DFT (PBEsol) gives the point defect V_{Sn}^× (site 2 of 2) in a sheet of SnGeSe2 (32-atom supercell, elemental reference states) a formation energy of 1.6 eV.
HSE06 hybrid DFT predicts that the point defect Ru_{W}^× in Ti2WRu [P4/mmm, #123] (32-atom supercell, elemental reference states) (remark: doubtful: it includes the strain energy of another functional's geometry) has a formation energy of -2.1 eV.
HSE06 hybrid DFT predicts that the point defect V_{Al}^× (next to 6 Al, 2 Mo, 2 Nb and 2 Ti) in TiNbMoAl5 [P4/mmm, #123] (32-atom supercell, elemental reference states) (remark: doubtful: it includes the strain energy of another functional's geometry) has a formation energy of 2.2 eV.
PET-OMat-S (machine-learned potential) predicts that the point defect V_{Si}^× (5-fold site) in MgLa2Rh4Si3 [P-4m2, #115] (30-atom supercell, elemental reference states) has a formation energy of 3.0 eV.
revTPSS predicts that the point defect S_{Pb}^× (next to 4 S and 2 Se) in Pb4S3Se [Cmmm, #65] (32-atom supercell, elemental reference states) (remark: doubtful: it includes the strain energy of another functional's geometry) has a formation energy of 2.8 eV.
r2SCAN meta-GGA gives the point defect V_{Y}^× (6-fold site) in YNi2Al3 [P6/mmm, #191] (36-atom supercell, elemental reference states) a formation energy of 3.7 eV.
vdW-DF2 predicts that a neutral Ru vacancy in SrRuZnP [P4/nmm] (32-atom cell, from the pure elements) (remark: doubtful: it includes the strain energy of another functional's geometry) has a formation energy of 0.6 eV.
DFT-LDA predicts that the point defect V_{Ga}^× (next to 1 As and 3 P) in Ga4P3As [P2221, #17] (32-atom supercell, elemental reference states) (remark: doubtful: it includes the strain energy of another functional's geometry) has a formation energy of 4.0 eV.
rev-vdW-DF2 gives a neutral Ba vacancy in BaPtAl2 [R3m] (32-atom cell, from the pure elements) (remark: doubtful: it includes the strain energy of another functional's geometry) a formation energy of 2.3 eV.
r2SCAN meta-GGA predicts that the point defect V_{Ge}^× in AgGeTaO5 [C2/c, #15] (32-atom supercell, elemental reference states) has a formation energy of 8.3 eV.
SevenNet-0 (machine-learned potential) predicts that the point defect V_{In}^× (site 5 of 6) in In6GaAlP8 [R3m, #160] (48-atom supercell, elemental reference states) has a formation energy of 2.5 eV.
DFT (PBEsol) predicts that the point defect V_{Y}^× (site 2 of 3) in Y5CS5 [P-1, #2] (33-atom supercell, elemental reference states) has a formation energy of 4.5 eV.
SevenNet-l3i5 (machine-learned potential) predicts that the point defect V_{Ag}^× (next to 8 Ag and 5 Cu) in Ag4Cu3 [I4mm, #107] (Ag-rich case, periodic cell with 35 atoms) has a formation energy of 1.0 eV.
r2SCAN meta-GGA predicts that the point defect Ir_{Zr}^× in Zr4MoIr3 [I4/mmm, #139] (32-atom supercell, elemental reference states) has a formation energy of 2.4 eV.
DFT-LDA gives the point defect V_{Br}^× (site 2 of 3) in Rb2CuBr3 [Pnma, #62] (48-atom supercell, elemental reference states) (remark: doubtful: it includes the strain energy of another functional's geometry) a formation energy of 4.3 eV.
r2SCAN meta-GGA gives the point defect V_{Zn}^× in SrAu2ZnSn [I-4m2, #119] (25-atom supercell, elemental reference states) a formation energy of 0.6 eV.